{"compound": "wurtzite GaN", "space_group": "P63mc", "system": "Re on Ga's site, charge +2, 2 unpaired electrons, no free-carrier scattering, 1e20 defects/cm³, averaged over directions", "method": "HSE06 (partly with r²SCAN force constants) + T-matrix and Boltzmann transport", "remark": "the same calculation in r2SCAN missed its lab check on dopants that give free carriers; the defect's scattering is probably a little low; leaves out scattering by the defect's spin or reorientation; from a small supercell, whose images affect the defect strongly", "lattice thermal conductivity at 200 K [W/(m K)]": 129, "lattice thermal conductivity at 400 K [W/(m K)]": 72.9, "lattice thermal conductivity at 600 K [W/(m K)]": 53.9}
{"compound": "rutile GeO2", "space_group": "No. 136", "system": "interstitial Mg atom (Mg_i), defects of charge +2 at 1×10²⁰ cm⁻³, no scattering by free electrons or holes, mean over crystal directions", "method": "r²SCAN + T-matrix and Boltzmann transport", "remark": "this method missed its lab check on dopants that give free carriers; the defect's scattering is probably a little low", "lattice thermal conductivity at 200 K [W/(m K)]": 49.7, "lattice thermal conductivity at 400 K [W/(m K)]": 26.0, "lattice thermal conductivity at 600 K [W/(m K)]": 18.0}
{"compound": "β-CSi", "system": "interstitial Pt atom (Pt_i), defect charge +2, concentration 1e20 cm⁻³, carrier-phonon scattering not included", "method": "HSE06 (partly with r²SCAN force constants) + T-matrix and Boltzmann transport", "remark": "the same calculation in r2SCAN missed its lab check on dopants that give free carriers; the defect's scattering is probably a little low; may not be converged in the phonon mesh; from a small supercell, whose images affect the defect strongly", "lattice thermal conductivity at 200 K [W/(m K)]": 150, "lattice thermal conductivity at 400 K [W/(m K)]": 115, "lattice thermal conductivity at 600 K [W/(m K)]": 92.4}
{"compound": "beta-Ga2O3", "space_group": "No. 12", "system": "Cd at the Ga position (Cd_Ga), octahedral Ga site, -1 charge state, free-carrier scattering neglected, defect concentration 1×10²⁰ cm⁻³, directionally averaged", "method": "HSE06 (partly with r²SCAN force constants) + T-matrix and Boltzmann transport", "remark": "the same calculation in r2SCAN missed its lab check on dopants that give free carriers; the defect's scattering is probably a little low", "lattice thermal conductivity at 200 K [W/(m K)]": 21.1, "lattice thermal conductivity at 400 K [W/(m K)]": 10.3, "lattice thermal conductivity at 600 K [W/(m K)]": 6.94}
{"compound": "bixbyite In2O3", "space_group": "No. 206", "system": "Mn at the In position (Mn_In), In site of C2 symmetry, q = +1, 3 unpaired e⁻, no free-carrier scattering, n_d = 1×10²⁰ cm⁻³", "method": "PBEsol (partly with r²SCAN force constants) + T-matrix and Boltzmann transport", "remark": "the same calculation in r2SCAN missed its lab check on dopants that give free carriers; the defect's scattering is probably a little low; leaves out scattering by the defect's spin or reorientation", "lattice thermal conductivity at 200 K [W/(m K)]": 19.4, "lattice thermal conductivity at 400 K [W/(m K)]": 8.70, "lattice thermal conductivity at 600 K [W/(m K)]": 5.86}
{"compound": "C", "space_group": "Fd-3m", "system": "Sr on C's site, charge +1, 3 unpaired electrons, no free-carrier scattering, 1e20 defects/cm³", "method": "r²SCAN + T-matrix and Boltzmann transport", "remark": "this method missed its lab check on dopants that give free carriers; leaves out scattering by the defect's spin or reorientation", "lattice thermal conductivity at 200 K [W/(m K)]": 515, "lattice thermal conductivity at 400 K [W/(m K)]": 369, "lattice thermal conductivity at 600 K [W/(m K)]": 343}
{"compound": "wurtzite OZn", "space_group": "No. 186", "system": "Pt at the Zn position (Pt_Zn), neutral, 2 unpaired electrons, off-centre Pt, 1×10²⁰ cm⁻³ defects, direction-averaged", "method": "HSE06 (partly with r²SCAN force constants) + T-matrix and Boltzmann transport", "remark": "the same calculation in r2SCAN missed its lab check; leaves out scattering by the defect's spin or reorientation", "lattice thermal conductivity at 200 K [W/(m K)]": 31.6, "lattice thermal conductivity at 400 K [W/(m K)]": 19.2, "lattice thermal conductivity at 600 K [W/(m K)]": 13.6}